Computed values

Calculations on neutral interstitial carbon in RuMoTi2 [P4/mmm] (supercell of 32 atoms) with DFT-PBEsol yield a DOS near EF (about ±0.4 eV) of 0.747 states/eV per atom. Calculations on a neutral vanadium-on-ruthenium antisite defect in RuMnV6 [Amm2] (supercell of 32 atoms) with DFT-r2SCAN yield a DOS near EF (about ±0.4 eV) of 0.973 states/eV per atom. Calculations on Sn substituting for Co (site 1 of 2) in Co2Si [Pnma] (1 in 16) with HISS yield a DOS near EF (about ±0.4 eV) of 0.200 states/eV per atom, a spin polarisation of the electronic states near the Fermi level of 8.55 %, a net spin magnetisation per cell of 15.34 μB and a maximum site-projected spin moment of 1.568 μB. Calculations on Sb substituting for Se (site 1 of 3) in TaW3S2Se6 [P-6m2] (1 in 18) with SCAN+rVV10 yield a DOS near EF (about ±0.4 eV) of 0.199 states/eV per atom. Calculations on germanium incorporated on the copper sublattice in AlCuPt2 [P4/mmm] (1 of 8 replaced) with DFT-PBEsol yield a DOS near EF (about ±0.4 eV) of 0.235 states/eV per atom. Calculations on a neutral Au vacancy in Ca3Mg2Au3 [P63/mcm] (32-atom cell) with AM05 yield a DOS near EF (about ±0.4 eV) of 0.557 states/eV per atom. Calculations on lithium incorporated on the nickel sublattice in GaZnNi2Sc4 [R-3m] (1 of 8 replaced) with r²SCAN+rVV10 yield a DOS near EF (about ±0.4 eV) of 0.621 states/eV per atom. With DFT-PBEsol, we obtain for silver incorporated on the ruthenium sublattice (site 3 of 3) in Ru5Y6Mg [C2/m] (1 of 10 replaced) a DOS near EF (about ±0.4 eV) of 0.544 states/eV per atom. Calculations on Sc6IrCo5 [Cmmm] with r²SCAN+rVV10 yield a DOS near EF (about ±0.4 eV) of 0.484 states/eV per atom, a spin polarisation of the electronic states near the Fermi level of -12.23 % and a maximum site-projected spin moment of 1.142 μB. Calculations on Sn17GaAg9 [I4mm] with r²SCAN+SOC yield a DOS near EF (about ±0.4 eV) of 0.368 states/eV per atom. With SCAN, we obtain for a neutral magnesium-on-nickel antisite defect in Ni3Mg2Si [R-3m] (supercell of 24 atoms) a DOS near EF (about ±0.4 eV) of 0.400 states/eV per atom. With r²SCAN+SOC, we obtain for a neutral nickel vacancy (site 2 of 3) in Ni3Sb [I4/mmm] (supercell of 32 atoms) a DOS near EF (about ±0.4 eV) of 0.754 states/eV per atom. With r²SCAN+rVV10, we obtain for tin incorporated on the silicon sublattice in Y4SiAsS2 [P2/m] (1 of 4 replaced) a DOS near EF (about ±0.4 eV) of 0.223 states/eV per atom. Calculations on a neutral silicon-on-gold antisite defect (site 4 of 4) in Au8Ca3Si3 [P-1] (supercell of 28 atoms) with HISS yield a DOS near EF (about ±0.4 eV) of 0.278 states/eV per atom. With DFT-r2SCAN, we obtain for Mn2ZnGa9 [P1] (far pair) a DOS near EF (about ±0.4 eV) of 0.468 states/eV per atom, a spin polarisation of the electronic states near the Fermi level of -40.14 %, a net spin magnetisation per cell of 12.04 μB and a maximum site-projected spin moment of 3.144 μB. With DFT (LDA), we obtain for BaAgGa3 [I4mm] a DOS near EF (about ±0.4 eV) of 0.437 states/eV per atom. Calculations on In substituting for Mg (13-fold site) in Mg6RhAg [C2/m] (1 in 24) with DFT-HSE06 yield a DOS near EF (about ±0.4 eV) of 0.264 states/eV per atom. With r²SCAN+rVV10, we obtain for a neutral niobium vacancy in WNbTa2S8 [P3m1] (supercell of 48 atoms) a DOS near EF (about ±0.4 eV) of 0.448 states/eV per atom. Calculations on Mo3As [Pm-3n] with HSE12s yield a DOS near EF (about ±0.4 eV) of 0.445 states/eV per atom. With DFT-HSE06, we obtain for Ti6C2NO3 [C2/m] a DOS near EF (about ±0.4 eV) of 0.312 states/eV per atom. Calculations on Co4Fe3Si [I4/mmm] with DFT-PBEsol yield a DOS near EF (about ±0.4 eV) of 0.834 states/eV per atom, a spin polarisation of the electronic states near the Fermi level of -51.98 % and a maximum site-projected spin moment of 2.716 μB. Calculations on a neutral phosphorus-on-palladium antisite defect in Pd2SrGeP [I4mm] (supercell of 25 atoms) with DFT-PBEsol yield a DOS near EF (about ±0.4 eV) of 0.411 states/eV per atom. Calculations on silicon incorporated on the aluminum sublattice (6-fold site) in Al7Pd2Y3 [R-3m] (with 14.3% silicon) with DFT-PBEsol (remark: doubtful: the average over energy may be far from the value at the Fermi level itself, and can even change the other way) yield a DOS near EF (about ±0.4 eV) of 0.440 states/eV per atom. Calculations on titanium incorporated on the vanadium sublattice in V2CaO4 [I41/amd] (1 of 8 replaced) with DFT-PBEsol (remark: doubtful: the moment doesn't fit the electron count, so bands are partly filled on this k-mesh) yield a DOS near EF (about ±0.4 eV) of 0.666 states/eV per atom, a spin polarisation of the electronic states near the Fermi level of 6.70 %, a net spin magnetisation per cell of 1.624 μB and a maximum site-projected spin moment of 1.674 μB.